Computed values

* Ga6Se5S, sheet: HSE06@PBE calculated band gap 2.57 eV
* orthorhombic PtSi (Pnma): DFT-PBE DOS near E_F (about ±0.2 eV) 0.245 states/eV per atom
* (010) Ti2N2O surface (Cmc2_1), 6.0-Å-thick slab: DFT-PBEsol VBM depth below vacuum 4.83 eV
* CoNiAsI (P3m1), sheet, 2 layers: rev-vdW-DF2 mean NN distance 2.334 Å, thickness between the outermost atoms 10.02 Å, average interlayer distance d 6.570 Å
* Bi2Sb2Se3Te3 (Cm): DFT (LDA) (remark: doubtful: it relaxed to a cell whose proportions differ from the given one's by over 8%) volume 29.5 Å3/atom
* MnPTe3, sheet: HSEsol calculated band gap 0.00 eV
* Te (P3121), Cl substituting for Te, 1 in 27: DFT-PBE (remark: doubtful) energy of substitution -0.24 eV
* (110) face-centered cubic Ti surface, 14.3-Å-thick slab: DFT-PBEsol vacuum work function 3.39 eV [measured: Ti (P63/mmc): work function 4.1 eV (polycrystal, preferred literature value)]